amorphous SiO2 with 4.1 F per nm², O atom (in C4H12HfO4; bonded to C and Hf, and to Si of the surface) of reacted Hf(OMe)4 (split into C3H9HfO3 (on O) and CH3O (on Si)), coverage 0.69 per nm² by r2SCAN on r2SCAN+rVV10 geometries (remark: one small patch, and a learned potential made the glass; the surface is metastable, as it has a lower form; other products may be lower) → Bader charge on O in the ground state -1.40 e, Bader charge of O with the core hole (hole charge included) -0.80 e, core-hole-induced increase in the adsorbate's Bader electron count (overestimates CT) 0.17
clean m-HfO₂(1̄11), surface O atom (bonded to 2 Hf, and to Mo of the adsorbate; 0.2 Å above the adsorbate-free surface's top heavy atom) beside reacted MoF6 (split into F5Mo (on Hf and O) and F (on Hf)), coverage 0.76 per nm² by r2SCAN on r2SCAN+rVV10 geometries (remark: other products may be lower; less sure, as electrons probably drifted into a level that the hole pulls down) → Bader charge of O with the core hole (hole charge included) -0.69 e